First-principles data

Q: What does PBEsol give for Hg2Cd3S4Se (No. 160) ((0001) plane strained biaxially by +2%)?
A: The ΔE vs. the undeformed cell is 5.787 meV per atom and the mean in-plane stress σ∥ (positive = tensile) is 1.799 GPa.

Task: estimate the PET-MAD-S 1.6 (machine-learned potential) result for orthorhombic Cu2ZnSiS4 (+2.25% strain along [001], no Poisson relaxation).
Answer: ΔE vs. the undeformed cell 4.539 meV per atom and uniaxial stress σ (positive in tension) 3.538 GPa

Q: What does r2SCAN+D4 give for Ga4BAs5 (No. 160) (uniaxial strain ε = -0.5% along [11-20])?
A: The ΔE vs. the undeformed cell is 0.210 meV per atom and the uniaxial stress σ (positive in tension) is -0.655 GPa.

Task: estimate the PET-OMat-S (machine-learned potential) result for Ga2NAs (No. 115) (+4.5% [110]/[001] shear strain).
Answer: ΔE vs. the undeformed cell 6.601 meV per atom and σ_shear 2.609 GPa

Q: What does PET-MAD-S 1.6 (machine-learned potential) give for rhombohedral Al4C3 ((10-10) plane strained biaxially by -1%)?
A: The ΔE vs. the undeformed cell is 2.427 meV per atom and the mean in-plane stress σ∥ (positive = tensile) is -3.406 GPa.

Task: estimate the r2SCAN result for NaY2AgSe4 (No. 10) (uniaxial strain ε = -1% along [010]).
Answer: ΔE vs. the undeformed cell 0.663 meV per atom and uniaxial stress σ (positive in tension) -0.858 GPa

Q: What does r2SCAN give for MgAg2TiSe4 (No. 82) (+1.5% [110]/[001] shear strain)?
A: The ΔE vs. the undeformed cell is 0.240 meV per atom and the σ_shear is 0.198 GPa.

Task: estimate the optB88-vdW result for YLu2F3Br6 (No. 12) (+1% strain along [001], no Poisson relaxation).
Answer: ΔE vs. the undeformed cell 0.499 meV per atom and uniaxial stress σ (positive in tension) 0.578 GPa

Task: estimate the r2SCAN result for pyroxene-type BiGaO3 ((010) plane strained biaxially by -0.75%).
Answer: ΔE vs. the undeformed cell 0.616 meV per atom and mean in-plane stress σ∥ (positive = tensile) -0.956 GPa

Q: What does rVV10 give for HfRuI6 (P-31m) (-0.75% biaxial strain in the (0001) plane)?
A: The ΔE vs. the undeformed cell is 0.414 meV per atom and the mean in-plane stress σ∥ (positive = tensile) is -0.251 GPa.

Q: What does r2SCAN0 give for In2AlBAs4 (No. 38) ((001) plane strained biaxially by +1.5%)?
A: The ΔE vs. the undeformed cell is 3.788 meV per atom and the mean in-plane stress σ∥ (positive = tensile) is 1.754 GPa.

Task: estimate the r2SCAN result for GaAl2BN4 (No. 121) ((001) plane strained biaxially by -2%).
Answer: ΔE vs. the undeformed cell 9.594 meV per atom and mean in-plane stress σ∥ (positive = tensile) -8.205 GPa

Task: estimate the PET-OMAD-S (machine-learned potential) result for CdSiP2 (I-42d) (+1% uniaxial strain along [100]).
Answer: ΔE vs. the undeformed cell 0.527 meV per atom and uniaxial stress σ (positive in tension) 0.770 GPa

Task: estimate the PET-OMat-S (machine-learned potential) result for Al4P3Sb (No. 38) (uniaxial strain ε = +1% along [100]).
Answer: ΔE vs. the undeformed cell 0.672 meV per atom and uniaxial stress σ (positive in tension) 0.969 GPa

Q: What does r2SCAN+SOC give for stannite Cu2HgGeS4 (No. 121) ((110) plane strained biaxially by -1%)?
A: The ΔE vs. the undeformed cell is 1.717 meV per atom and the mean in-plane stress σ∥ (positive = tensile) is -1.394 GPa.

Task: estimate the LDA result for Mg5SSeTe3 (No. 160) (uniaxial strain ε = +1.6% along [0001]).
Answer: ΔE vs. the undeformed cell 1.445 meV per atom and uniaxial stress σ (positive in tension) 1.023 GPa